Simulation summary

With r2SCAN meta-GGA, we obtain for monoclinic ZnLiBO<sub>3</sub> (Cc) a volume of 10 Å³ per atom. Calculations on Sr3Ga3Ge2SbO14 (P321) with r2SCAN meta-GGA yield a net magnetization of 0.0 μ_B/atom. With an independent-particle absorption spectrum (r²SCAN, shifted to HSE06's gap), we obtain for monoclinic strontium metaniobate (gap: HSE06, wavelength: 589, thickness: 500) a computed optical absorption edge minus bandgap of 0.25 eV, a real refractive index (589 nm) of 2.19 and a birefringence at 589 nm of 0.122. With r²SCAN+rVV10, we obtain for tetragonal CuZr<sub>2</sub>Sb<sub>3</sub> (P-4m2) a computed bandgap energy of 0.0 eV. Calculations on the O vacancy in wolframite-type scandium tantalate (P2/c) with r²SCAN, against HSE06's band edges yield an energy of the defect's acceptor level (E<sub>VBM</sub> = 0) of 5.08 eV. With DFT (PBEsol), we obtain for a (001)-oriented surface of orthorhombic MoYC<sub>2</sub> (Pnma) a surface energy γ of 2.0 J/m2. With r2SCAN meta-GGA, we obtain for tetragonal Hf<sub>2</sub>N (dihafnium nitride) (P4<sub>2</sub>/mnm) a volume of 15 Å³ per atom. Calculations on SrPd2In5 (Immm) with r2SCAN meta-GGA yield a mass per unit volume of 7.69 g/cm3, a ΔE vs. competing phases of 23 meV atom⁻¹, a cohesive energy of the solid of 3.31 eV atom⁻¹ and a total density of states (TDOS) at E<sub>F</sub> of 0.28 per eV per atom. With band alignment (HSE06, as a correction to r²SCAN+rVV10), we obtain for the (0001) surface of Pb4SnTeS4 (R3m) (remark: about 0.3 eV more on a face of like energy) a HSE06 conduction band offset at the most stable surface relative to rutile TiO<sub>2</sub> of 1.07 eV. With r2SCAN meta-GGA, we obtain for a (21-31)-oriented surface of hexagonal Zn<sub>3</sub>Ni<sub>2</sub>Gd (P6/mmm) a surface energy γ of 1.5 J/m2. With DD-RSH-CAM with spin-orbit coupling, we obtain for spinel magnesium indium sulfide a computed minimum direct energy gap less the fundamental gap with the dielectric-dependent range-separated hybrid DD-RSH-CAM of 0.00 eV. Calculations on a (13-1)-oriented surface of monoclinic copper germanium sulfide with r2SCAN meta-GGA (remark: may be polar) yield a surface energy γ of 0.5 J/m2. Calculations on tetragonal CoLa<sub>2</sub>Sb<sub>4</sub> (P-4m2) with r2SCAN meta-GGA yield a net magnetization of 0.0 μ_B/atom. With r²SCAN+rVV10, we obtain for cubic ordered In<sub>0.875</sub>Al<sub>0.125</sub>Bi (F-43m) a modulus of elasticity in shear of 17 GPa and a Young's modulus (Y) of 46 GPa. With r²SCAN+rVV10, we obtain for the (103) surface of Sc3HgS (Pnma) a WF of 3.4 eV. With the study of a defect in HSE06 (with r²SCAN+rVV10's lattice and size correction), we obtain for Al on Cd's site in CdS2O6F2 (P-3) a donor level below the CBM (HSE06) of 0.95 eV and a distance of the deepest charge transition level from the closer band edge, calculated with HSE06 of 0.95 eV.